[optB88-vdW//r²SCAN+rVV10] bare TiN(100) surface, reaction [C2H5O]* + MoOCl4 → Cl* + [C2H5O]MoOCl3 at a full inhibitor layer of ethanol (bound by EtOH → C2H5O* + ½ H2; 6.7 per nm²), less one molecule per cell,, simulation cell cross-section 1.78 nm² (remark: not checked against measurements): reaction energy (from the separated reactants to the separated products) = -0.12 eV
[r²SCAN+rVV10//rev-vdW-DF2] loss of one H atom from adsorbed CHNCH to the Ir(111) surface, leaving CHNC* and H* (remark: not checked against measurements): reaction energy (each species adsorbed separately) = -0.03 eV
[r²SCAN+rVV10] Si27C18O45H54 supercell representing low-k OSG (SiCOH) with 2 terminal methyls per 3 Si, reaction Si-CH3 + HF → Si-F + CH4 of one molecule with one Si-CH3 bond, one bond chosen for a low TS, 1.83 Å long, coordination 3 O + 1 C at the attacked Si and 3 H + 1 Si at the leaving C, angles to the bond at that C 109°, 110°, 113° (remark: this method missed its lab check on reaction energies; the glass is a bond-switching model): reaction energy (from the free gas and the empty glass, with the by-product removed to the gas, negative if favourable) = -1.58 eV
[r²SCAN+rVV10//rev-vdW-DF2] loss of one H atom from adsorbed Ru(C2H5) to the Ru(10-15) surface, leaving Ru(C2H4)* and H* (remark: this method puts whole depositions too far uphill): reaction energy (each species adsorbed separately) = -0.44 eV
[r²SCAN+rVV10//rev-vdW-DF2] the reaction CH3N(CH3)CH2CN(CH3)CH3* + O* → CH3N(CH2)CH2CN(CH3)CH3* + OH* on Ni(111) (remark: not checked against measurements): reaction energy (each species adsorbed separately) = -0.02 eV
[optB88-vdW//rev-vdW-DF2] dissociation of adsorbed Mo(PF3) into adsorbed Mo and adsorbed PF3 on the Si-terminated (112) surface of tetragonal MoSi2 (remark: this method puts whole depositions too far uphill): reaction energy (each species adsorbed separately) = 1.22 eV
[RPBE//r²SCAN+rVV10] 2×1-reconstructed Si(001) with unrebonded SB steps, otherwise H-terminated, reaction GeH3* + H* → GeH2* + H2(g) (elimination from an adsorbed fragment; the group's H leaves with the other site's H) at two neighbouring atoms of a step's edge (Si-GeH3 and Si-H), periodic surface cell, 4.73 nm² (remark: not checked against measurements): reaction energy (to the separated products, at the best site found) = 0.78 eV
[rev-vdW-DF2] fragmentation of adsorbed CH3CH into CH3 and CH adspecies on Si-terminated t-WSi2(112) (remark: not checked against measurements; the surface itself rearranges): reaction energy (each species adsorbed separately) = -0.79 eV
[r²SCAN+rVV10//rev-vdW-DF2] loss of one F atom from adsorbed AlH2F to the Al/Ir-terminated IrAl(110) surface, leaving AlH2* and F* (remark: this method puts whole depositions too far uphill; a bond is so stretched that an adsorbate may be little more than its pieces): reaction energy (each species adsorbed separately) = 1.66 eV
[rev-vdW-DF2] CH3Br_ads → CH3_ads + Br_ads on silicon-terminated Mo3Si(110) (remark: not checked against measurements): reaction energy (each species adsorbed separately) = -1.25 eV
[optB88-vdW//rev-vdW-DF2] loss of one Cl atom from adsorbed Al(CH3)3Cl to the Al/Ni-terminated NiAl(110) surface, leaving Al(CH3)3* and Cl* (remark: this method puts whole depositions too far uphill): reaction energy (each species adsorbed separately) = -0.14 eV
[rev-vdW-DF2] loss of one Cl atom from adsorbed AlHCl2 to the Co(0001) surface, leaving AlHCl* and Cl* (remark: this method puts whole depositions too far uphill; a bond is so stretched that an adsorbate may be little more than its pieces): reaction energy (each species adsorbed separately) = -0.03 eV
[rev-vdW-DF2//r²SCAN+rVV10] NH2/NH-terminated amorphous Si3N4 (4.3 NH2/nm², 4.3 NH/nm²), reaction N-H* + Mo(NMe2)4 → N-Mo(NMe2)3* + HNMe2 (Mo(NMe2)4 = tetrakis(dimethylamido)molybdenum), simulation cell cross-section 1.16 nm² (remark: not checked against measurements; its edge-sharing tetrahedra may be unusually reactive; one patch of a glass that a learned potential made; the slab has a lower form): reaction energy (from the separated reactants to the separated products) = -0.31 eV
[rev-vdW-DF2 on r²SCAN+rVV10 geometries] Si-rich hydrogenated amorphous silicon nitride (a-SiN:H, 13 at.% H, Si52N56H16 supercell), reaction Si-H + HF → Si-F + H2 of one molecule with one Si-H bond, one 1.47 Å bond chosen for a low-energy saddle point, first coordination shell 1 H + 3 N around the attacked Si and 1 Si around the leaving H (remark: the same calculation in r2SCAN+rVV10 missed its lab check on reaction energies; the glass is a bond-switching model): reaction energy (from the free gas and the empty glass, with the by-product removed to the gas, negative if favourable) = -1.28 eV
[r²SCAN+rVV10//rev-vdW-DF2] the reaction SiH2N(C(CH3)(NCH3))(CH3)* → Me-amd* + SiH2* on Ru/Si-terminated CsCl-type RuSi(110), Me-amd: N,N'-dimethylacetamidinate (remark: not checked against measurements): reaction energy (each species adsorbed separately) = 0.34 eV
[rev-vdW-DF2//r²SCAN+rVV10] amorphous HfO2 surface with an OH density of 6.7 nm⁻², reaction [C2H3O2]* + HfCl4 → Cl* + [C2H3O2]HfCl3* at a full inhibitor layer of acetic acid (bound by AcOH + OH* → C2H3O2* + H2O; 6.7 per nm²), less one molecule per cell,, simulation cell cross-section 1.19 nm² (remark: not checked against measurements; in the adsorbed product the ligand only bridges to the surface; one patch of a glass that a learned potential made): reaction energy (from the separated reactants to the adsorbed products) = -1.16 eV
[RPBE//rev-vdW-DF2] AlH3F_ads → AlH3_ads + F_ads on aluminum-terminated RuAl(100) (remark: this method puts whole depositions too far uphill): reaction energy (each species adsorbed separately) = 0.41 eV
[rev-vdW-DF2//r²SCAN+rVV10] amorphous Si2N2O with surface coverages of 1.7 nm⁻² for NH2, 3.4 nm⁻² for OH and 3.4 nm⁻² for NH, reaction O-H* + HfCl4 → O-HfCl3* + HCl, simulation cell cross-section 1.18 nm² (remark: not checked against measurements; its edge-sharing tetrahedra may be unusually reactive; one patch of a glass that a learned potential made; the slab has a lower form): reaction energy (from the separated reactants to the separated products) = -0.29 eV
[optB88-vdW//rev-vdW-DF2] loss of one Br atom from adsorbed BHBr to the Mo(110) surface, leaving BH* and Br* (remark: not checked against measurements): reaction energy (each species adsorbed separately) = -0.93 eV
[optB88-vdW//rev-vdW-DF2] the reaction N(CH3)2* → CH3NCH2* + H* on Si-terminated C54-TiSi2(111) precovered with 8.8 Si per nm², 1.36 nm² cell (remark: not checked against measurements): reaction energy (each species adsorbed separately) = 0.43 eV
[r²SCAN+rVV10] otherwise hydrogen-terminated 4H-SiC(0001) surface with steps one bilayer high, reaction SiHCl(g) → SiHCl* (addition to dangling bonds; the Si atom bridges the two sites) at an atom of a step's edge and the lower terrace's nearest (bare C and bare Si), periodic surface cell, 2.62 nm² (remark: not checked against measurements): reaction energy (from the separated reactants to the product) = -4.81 eV
[r²SCAN+rVV10//rev-vdW-DF2] the reaction Rh(chd)* → Rh(cyclo[CH2CHCHCHCHCH])* + H* on Rh(111), chd: 1,3-cyclohexadiene (remark: this method puts whole depositions too far uphill; the slab's lower magnetic state isn't used): reaction energy (each species adsorbed separately) = -0.64 eV
[RPBE//rev-vdW-DF2] β-Mo2N(001) surface reaction MoO2(NH)Br(ad) + H(ad) → MoO2(NH)(ad) + HBr(ad) (Mo/N termination) (remark: this method puts whole depositions too far uphill; the program warned about an electronic state): reaction energy (each species adsorbed separately) = 1.89 eV
[rev-vdW-DF2] loss of one H atom from adsorbed CH3C(CH)CH3 to the Al/Co-terminated CoAl(110) surface, leaving CH3C(C)CH3* and H* (remark: not checked against measurements): reaction energy (each species adsorbed separately) = -0.65 eV
[rev-vdW-DF2] Al(CH3)3Br_ads → Al(CH3)3_ads + Br_ads on aluminum-terminated Al3Ti(110) (remark: this method puts whole depositions too far uphill): reaction energy (each species adsorbed separately) = -0.31 eV
[r²SCAN+rVV10//rev-vdW-DF2] dissociation of adsorbed CH2CHCCH into CHCHCCH* and H* on Al-terminated θ-CuAl2(001) (remark: not checked against measurements): reaction energy (each species adsorbed separately) = 0.49 eV
[r²SCAN+rVV10//rev-vdW-DF2] loss of one H atom from adsorbed CH3CHCH to the Al/Rh-terminated RhAl(110) surface, leaving CH2CHCH* and H* (remark: not checked against measurements): reaction energy (each species adsorbed separately) = 0.17 eV
[RPBE//rev-vdW-DF2] N2* dissociation into 2 N* on the Si-terminated IrSi(011) surface (lattice parameters b < a < c) (remark: not checked against measurements): reaction energy (each species adsorbed separately) = 2.19 eV
[rev-vdW-DF2] decomposition CH3N(CH)CHCHN(CH2)CH2* → CH3N(C)CHCHN(CH2)CH2* + H* over Ni-terminated δ-Ni2Si(100), indexed with b < a < c (remark: not checked against measurements): reaction energy (each species adsorbed separately) = 0.45 eV
[r²SCAN+rVV10] ZnF2(110) slab, ligand transfer F* + HCl → Cl* + HF, which hands Cl to a top Zn atom (originally bonded to 5 F), 1.65 nm^2 surface supercell (remark: not checked against measurements): reaction energy (from the separated reactants to the separated products) = -0.11 eV, reaction energy (from the separated reactants to the adsorbed products, before desorption) = -0.98 eV, desorption energy of the gaseous product = 0.88 eV, reaction energy (from the separated reactants to the separated products, in the surface's lowest form found) = -0.25 eV
[r²SCAN+rVV10] amorphous SiO2 surface with an OH density of 4.1 nm⁻², reaction O-H* + MoCl5 → O-MoCl4* + HCl at a full inhibitor layer of trimethoxy(propyl)silane (bound by Si(nPr)(OMe)3 + H* → SiC5H13O2* + CH4O; 2.8 per nm²), simulation cell cross-section 1.45 nm² (remark: not checked against measurements; one patch of a glass that a learned potential made; the slab has a lower form): reaction energy (from the separated reactants to the separated products) = 1.54 eV
[RPBE//rev-vdW-DF2] loss of one O atom from adsorbed HCOOH to the Cu(111) surface, leaving CHOH* and O* (remark: not checked against measurements): reaction energy (each species adsorbed separately) = 1.96 eV